DFT results

Q: What does ωB97M-V/SMD//B3LYP-D4 give for the third intermediate in the aqueous cleavage of the Si-N bond of Si(NHSiH3)(NH2)2-NHSiH3 (a cluster model of silicon nitride) by HF (3 further explicit waters, etchant at 1 mol/L, associative path; at this point: adduct)?
A: The Wiberg bond index of the Si–N bond to the leaving group is 0.38, the IAO charge on the central Si atom is 1.76 e, the charge of the departing N atom in the intrinsic atomic orbital basis is -0.95 e and the Wiberg index of the Si–F bond just formed is 0.47.